First-principles data

Cu in place of one Ni atom 1.4 Å below the Al-terminated NiAl(100) surface by BEEF-vdW on rescaled rev-vdW-DF2 geometries (remark: the same calculation in rev-vdW-DF2 missed its lab check on pure metals; the clean slab may be magnetic) → substitution energy (Cu taken from solid Cu, Ni returned to ferromagnetic solid Ni) 0.90 eV
single Rh-for-W substitution 5.1 Å under the terminating Si plane of tetragonal WSi2(112) by BEEF-vdW on rescaled rev-vdW-DF2 geometries (remark: the same calculation in rev-vdW-DF2 missed its lab check on pure metals) → substitution energy (Rh taken from solid Rh, W returned to solid W) 0.09 eV